Computed values

| Formula | Space group | System | Theory | Remark | Result |
|---|---|---|---|---|---|
| clean Si(100)-p(2×2) surface with asymmetric dimers | - | surface Si atom (bonded to 3 Si, and to C of the adsorbate; 0.5 Å below the adsorbate-free surface's top heavy atom) beside intact adsorbed CO, at a coverage of 0.85/nm² | r2SCAN on r2SCAN+rVV10 geometries | - | ground-state Bader charge of Si 0.18 e; Q_Bader of Si (final state, incl. core-hole charge) -0.38 e |
| 4H-SiC | P63mc | interstitial Si, 4H polytype, charge +4 | r²SCAN | - | q_Bader(Si) for one atom 0.0 Å from the defect center 2.90 e; mean Bader charge per atom for 4 C atoms lying 1.8 Å from the defect center -2.85 e; mean Bader charge per atom for 6 Si atoms lying 2.4 Å from the defect center 2.71 e; mean Bader charge per atom for 5 C atoms lying 3.6 Å from the defect center -2.73 e |
| β-Si3N4(0001) with 6.0 F and 6.0 NH per nm² | - | surface Si atom (bonded to 3 N, and to C of the adsorbate; 1.2 Å below the adsorbate-free surface's top heavy atom) beside reacted AlMe2(OiPr) (split into C4H10AlFO (with F from the slab, on F) and CH3 (on Si)), at a coverage of 0.67/nm² | r2SCAN on r2SCAN+rVV10 geometries | other products may be lower | ground-state Bader charge of Si 3.01 e; Q_Bader of Si (final state, incl. core-hole charge) 2.75 e |
| α-cristobalite SiO2(101) with 4.9 single silanols per nm² | - | Si atom (in C4H11OSi; bonded to O and 2 C, and to O of the surface) of the adsorbed product of the step O-H* + SiMe3(OEt) → O-SiMe2(OEt)* + CH4, coverage 0.61 per nm² | r2SCAN on r2SCAN+rVV10 geometries | the product may have lower forms | ground-state Bader charge of Si 3.00 e; Q_Bader of Si (final state, incl. core-hole charge) 2.58 e; number of electrons gained by the adsorbate on core-hole formation from Bader analysis, which overestimates the charge transfer 0.20 |
| bare (010) surface of NiSi (space group Pnma, b < a and b < c) | - | surface Si atom (bonded to 4 Ni and Si, and to C of the adsorbate; 0.1 Å above the adsorbate-free surface's top heavy atom) beside reacted EtCOOH (split into C3H5O (on Ni and Si) and OH (on Si)), at a coverage of 0.89/nm² | r2SCAN on r2SCAN+rVV10 geometries | the thin slab distorts; the surface is metastable, as it has a lower form; other products may be lower | ground-state Bader charge of Si 1.02 e; Q_Bader of Si (final state, incl. core-hole charge) 0.18 e |
| bare TiSi2 (001) substrate (C54 phase) | - | surface Si atom (bonded to Ti and 2 Si, and to F and N of the adsorbate; 0.7 Å above the adsorbate-free surface's top heavy atom) beside reacted NF3 (split into N (on Si and Ti), F (on Si) and 2 × F (on Ti)), at a coverage of 0.64/nm² | r2SCAN on r2SCAN+rVV10 geometries | the thin slab distorts; the surface is metastable, as it has a lower form; other products may be lower | ground-state Bader charge of Si 1.48 e; Q_Bader of Si (final state, incl. core-hole charge) 1.08 e |
| N5Ta4 | I4/m, No. 87 | Si interstitial migration | r²SCAN | - | Bader charge of Si in the lowest-energy configuration 3.09 e; Si magnetic moment in the lowest-energy configuration 0.0 μ_B; relaxation volume in the lowest-energy state 3.6 Å3; shortest Si-N distance in the lowest-energy state 1.92 Å |
| bare TiN (100) substrate | - | Si atom (in Cl3Si; bonded to 3 Cl, and to Ti of the surface) of reacted SiCl4 (split into Cl3Si (on Ti) and Cl (on Ti)), at a coverage of 0.86/nm² | r2SCAN on r2SCAN+rVV10 geometries | other products may be lower | ground-state Bader charge of Si 1.58 e; Q_Bader of Si (final state, incl. core-hole charge) 1.08 e; number of electrons gained by the adsorbate on core-hole formation from Bader analysis, which overestimates the charge transfer 0.78 |
| uncovered (110) face of tungsten | - | Si atom (in C2H6Si; bonded to 2 C, and to 3 W of the surface) of the adsorbed product of the step SiMe3* → SiMe2* + Me* (earlier: SiMe3(NMe2) dissociates at its bond to NMe2), at a coverage of 0.88/nm² | r2SCAN on r2SCAN+rVV10 geometries | the product may have lower forms | ground-state Bader charge of Si 1.04 e; Q_Bader of Si (final state, incl. core-hole charge) 0.24 e; number of electrons gained by the adsorbate on core-hole formation from Bader analysis, which overestimates the charge transfer 1.20 |
| zircon-type hafnium orthosilicate | - | H–F complex (H_i–F_O), charge 0, atom: Si with 1 H at 1.45 Å, 3 O at 1.64 to 1.65 Å and 1 F at 2.10 Å, 1.5 Å from the defect | r²SCAN | - | ground-state Bader charge of Si 3.08 e; defect-induced change in the Bader charge on silicon -0.11 e |
| hydroxylated monoclinic HfO2(-111), with 2.3 terminal OH and 2.3 bridging OH per nm² | - | Si atom (in C2H7OSi; bonded to O and 2 C, and to O of the surface) of the adsorbed product of the step O-SiMe2(NMe2)* + H2O → O-SiMe2(OH)* + HNMe2 (earlier: SiMe2(NMe2)2 binds at O-H and loses NMe2 as HNMe2), coverage 0.76 per nm² | r2SCAN on r2SCAN+rVV10 geometries | the product may have lower forms | ground-state Bader charge of Si 2.99 e; Q_Bader of Si (final state, incl. core-hole charge) 2.55 e; number of electrons gained by the adsorbate on core-hole formation from Bader analysis, which overestimates the charge transfer 0.31 |
| Si2N2O | Cmc21 | F on O's site next to P on Si's site, charge 0, atom: Si with 1 F at 1.59 Å and 3 N at 1.71 Å, 1.6 Å from the defect | r²SCAN | - | ground-state Bader charge of Si 3.13 e; defect-induced change in the Bader charge on silicon 0.00 e |